Calculations on B substituting for Si in beta-Si3N4 (P63/m) (8.33% B) with GGA-PBEsol yield a lattice constant a of 7.571 Å, a lattice constant c of 2.884 Å, a mean distance from the doped site to its 4 nearest neighbours of 1.606 Å and a change in volume per atom of -2.494 %.
Calculations on the (010) surface of GeSiO4 (P21212) (9.4 Å film) with HSE06@PBE yield an electron affinity of 3.75 eV.
With LAK, we obtain for a neutral As vacancy in Mg2AsI (R3m) (28-atom cell, from the pure elements) (remark: doubtful: it includes the strain energy of another functional's geometry) a defect formation energy of 3.06 eV.
Calculations on a thin (001)-oriented layer of lead sulfide (t ≈ 12 Å, outermost Pb atoms replaced with Cd) with r²SCAN+rVV10 yield a theoretical band gap of 0.41 eV.
Calculations on tetragonal titanium diantimonide(101) surface (I4/mcm, no. 140) (10.8 Å thick film) with r²SCAN+SOC (remark: doubtful: it includes the strain energy of another functional's geometry) yield a surface energy of 0.92 J/m2.
Calculations on beta-NaFeO2-type zinc germanium nitride(100) surface (13.5 Å thick film) with HSE06@PBE yield a theoretical smallest direct gap of 2.419 eV. Measurements on bulk ZnGeN2 (orthorhombic, Pna21) find a band gap of 3.3 eV (direct).
Calculations on trigonal Pb₆SeTe₅(101̄0) surface (P3̄m1, no. 164) (7.8 Å thick film) with MACE-MPA-0 (machine-learned potential) yield a surface energy of 0.28 J/m2.
With r²SCAN, we obtain for an indium-for-silicon substitution (InSi) (site 5 of 5) in monoclinic W₃GeSi₅ (Cm, no. 8) (1 out of 15) a density of states within about 0.4 eV of the Fermi level of 0.168 states/eV per atom.
With LDA, we obtain for orthorhombic ordered Ta₀.₂₅Nb₀.₇₅O₂(010) surface (Cmmm, no. 65) (7.0 Å thick film) (remark: doubtful: it includes the strain energy of another functional's geometry) a surface energy of 1.30 J/m2.
Calculations on neutral interstitial tellurium (Teᵢ) in rhombohedral GST124 (R3̄m, no. 166) (28-atom cell, μi = μi(pure element)) with GGA-PBE (remark: doubtful: it includes the strain energy of another functional's geometry) yield a defect formation energy of 2.64 eV.
With optB88-vdW, we obtain for the (11-20) surface of L11 NiCu (R-3m) (3.7 Å film) a density of states within about 0.2 eV of the Fermi level of 1.648 states/eV per atom.
With GGA-PBE, we obtain for monoclinic Sn₄Ge₃(001) surface (C2/m, no. 12) (6.2 Å thick film) a work function of 4.06 eV.
Calculations on monoclinic RuNiGeSi (P2₁, no. 4) with GGA-PBEsol yield a volume of 12.6 Å³/atom.
With r²SCAN, we obtain for diamond cubic silicon(111) surface (Fd3̄m, no. 227) (15.7 Å film with H-terminated surfaces) an ionization energy of 4.86 eV.
Calculations on the (11-20) surface of Zr4AlPb (P-6m2) (5.0 Å film) with SevenNet-0 (machine-learned potential) yield a surface energy of 1.10 J/m2.
Calculations on tetragonal ScBS₃(100) surface (I4̄m2, no. 119) (5.1 Å thick film) with GGA-PBE (remark: doubtful) yield a work function of 3.83 eV.
Calculations on rhombohedral lithium indium oxide(112̄0) surface (R3̄m, no. 166) (6.4 Å thick film) with PBE0@PBE yield an ionization energy of 7.22 eV.
With GGA-PBEsol, we obtain for orthorhombic Au₃In (Pmmn, no. 59) a density of states within about 0.2 eV of the Fermi level of 0.308 states/eV per atom.
With GGA-PBE, we obtain for orthorhombic W₂Mo(001) surface (Fmmm, no. 69) (20.0 Å thick film) a density of states within about 0.2 eV of the Fermi level of 0.611 states/eV per atom.
Calculations on a strontium-for-lanthanum substitution (SrLa) in cubic LaY₃Se₄ (Pm3̄m, no. 221) (1 out of 4) with r²SCAN yield a density of states within about 0.4 eV of the Fermi level of 0.501 states/eV per atom.
Calculations on tetragonal niobium nitride(110) surface (I4₁md, no. 109) (7.1 Å thick film) with GGA-PBEsol yield an electron affinity of 2.76 eV.
With PBE0, we obtain for tetragonal ordered CdSe₀.₅Te₀.₅ (P4̄m2, no. 115) a theoretical widest gap near the Fermi level of 2.001 eV and a theoretical gap between filled and empty levels of 2.001 eV.
Calculations on neutral hydrogen in an interstitial position (Hᵢ) in monoclinic ordered Sn₀.₅Si₄.₅C (Cm, no. 8) (36-atom cell, μi = μi(pure element)) with GGA-PBEsol yield a defect formation energy of 0.11 eV.
With RPBE, we obtain for a neutral Li interstitial in pyrochlore La2Ti2O7 (Fd-3m) (44-atom cell) a net spin moment of the cell of 1 μB and a largest spin moment on one atom of 0.399 μB.
With MACE-MPA-0 (machine-learned potential), we obtain for triclinic ordered Sn₀.₂₅Ge₀.₅Si₀.₂₅O₂ (P1̄, no. 2) a shear modulus (Hill average) of 128.7 GPa and a Young's modulus (Hill average) of 321.3 GPa.
With LDA, we obtain for a thin (010)-oriented layer of ordered Ni₂Ge₀.₅Si₀.₅ (≈10-Å-thick layer with the outermost Ge substituted by Pt, indices in the ordered crystal's lattice basis) a work function of 5.26 eV.
Calculations on tetragonal MoGeSi (I4mm, no. 107) with GGA-PBEsol yield a lattice constant a of 3.246 Å, a lattice constant c of 8.008 Å, a density of 7.742 g/cm³, a mean distance to the nearest neighbour of 2.617 Å and a shortest distance between two atoms of 2.614 Å.
With r²SCAN+SOC, we obtain for P substituting for Ge in Si2CGe (Pmc21) (12.5% P) a density of states within about 0.4 eV of the Fermi level of 0.117 states/eV per atom.
With rSCAN, we obtain for a neutral silicon vacancy (VSi) (site 5 of 7) in orthorhombic GeSi₁₁ (Pmm2, no. 25) (in the germanium-rich limit, using a cell of 24 atoms) (remark: doubtful: it includes the strain energy of another functional's geometry) a defect formation energy of 3.57 eV.
With GGA-PBEsol, we obtain for monoclinic ordered Cd₀.₆Hg₀.₂Zn₀.₂Te(010) surface (Cm, no. 8) (6.8 Å thick film) an ionization energy of 5.16 eV.
With LDA, we obtain for Al2In2PAs3 (Pmm2) (remark: doubtful: it includes the strain energy of another functional's geometry) an energy of formation of -0.33 eV/atom.
Calculations on a 2D sheet of orthorhombic ordered W₀.₅Mo₀.₅Se₂ (Pmma, no. 51) (1-layer) with HSE06@PBE yield an electron affinity of 3.27 eV.